compound	space group	case	functional	remark	result
CoN2O2I	Pnma	neutral N vacancy (site 1 of 2), 48-atom cell	rVV10	-	total magnetic moment per cell 3 μB; largest local spin magnetic moment μ_spin 1.616 μB
Na2LiIrCl6	R3	neutral copper interstitial (Cu_{i}), 40-atom host supercell	r²SCAN+D3(BJ)-ATM	-	total magnetic moment per cell 1 μB; largest local spin magnetic moment μ_spin 0.223 μB
GaAl7P8	P-42m	silicon atom occupying an aluminum lattice site (Si_{Al}) (site 2 of 4), substituted fraction x = 1/14	PBEsol+D3(BJ)	doubtful	total magnetic moment per cell 0.174 μB; largest local spin magnetic moment μ_spin 0.012 μB
In2AlP2Sb	Cm	Sn substituting for Sb, 1 in 5	optB88-vdW	doubtful	total magnetic moment per cell 0.000 μB; largest local spin magnetic moment μ_spin 0.000 μB
Ba2RuInO6	Fm-3m	Cl substituting for O, 1 in 18	DFT-r2SCAN	not the ground state	total magnetic moment per cell 8 μB; largest local spin magnetic moment μ_spin 1.732 μB
NaCl-type tin telluride	-	tungsten atom occupying a tin lattice site (W_{Sn}), substituted fraction x = 1/16	DFT (LDA)	doubtful: the moment doesn't fit the electron count, so bands are partly filled on this k-mesh	total magnetic moment per cell 2.518 μB; largest local spin magnetic moment μ_spin 1.606 μB
CsGdMnSe3	Cmcm	chlorine atom occupying a selenium lattice site (Cl_{Se}) (next to 2 Mn), substituted fraction x = 1/18	DFT-PBEsol	not the ground state	total magnetic moment per cell 71 μB; largest local spin magnetic moment μ_spin 6.997 μB
scheelite-type yttrium orthovanadate	I4_1/a	nickel atom occupying a vanadium lattice site (Ni_{V}), x_Ni = 25%	DFT (LDA)	-	total magnetic moment per cell 5 μB; largest local spin magnetic moment μ_spin 1.938 μB
K5AuCl4	C2/m	strontium atom occupying a potassium lattice site (Sr_{K}) (next to 6 Cl), substituted fraction x = 1/25	PBEsol+D3	doubtful	total magnetic moment per cell 0.499 μB; largest local spin magnetic moment μ_spin 0.038 μB
In5GaP6	P3m1	neutral In vacancy (site 3 of 5), 36-atom cell	DFT-r2SCAN	doubtful	total magnetic moment per cell 0.998 μB
BaBePH	P3m1	copper atom occupying a beryllium lattice site (Cu_{Be}), substituted fraction x = 1/9	DFT-HSE06	doubtful	total magnetic moment per cell 1 μB; largest local spin magnetic moment μ_spin 0.243 μB
Ca2LaTaO6	R-3	zirconium atom occupying a tantalum lattice site (Zr_{Ta}), substituted fraction x = 1/7	MS-B86bl	-	total magnetic moment per cell 0.999 μB; largest local spin magnetic moment μ_spin 0.079 μB
NaTl2MnCl6	I4/m	strontium atom occupying a sodium lattice site (Sr_{Na}), substituted fraction x = 1/5	DFT-PBEsol	-	total magnetic moment per cell 21 μB; largest local spin magnetic moment μ_spin 3.716 μB
AgCu2VSe4	P-42m	neutral silver-on-vanadium antisite defect (Ag_{V}), 32-atom host supercell	MS1	doubtful: the moment doesn't fit the electron count, so bands are partly filled on this k-mesh	total magnetic moment per cell 3.196 μB; largest local spin magnetic moment μ_spin 0.290 μB
Ba2V2O7 (barium pyrovanadate)	C2/m	potassium atom occupying a barium lattice site (K_{Ba}), substituted fraction x = 1/6	r²SCAN+rVV10	-	total magnetic moment per cell 1 μB; largest local spin magnetic moment μ_spin 0.120 μB
La2CN3Cl	Cmmm	S substituting for Cl, 1 in 4	DFT-PBEsol	doubtful	total magnetic moment per cell 0.154 μB; largest local spin magnetic moment μ_spin 0.027 μB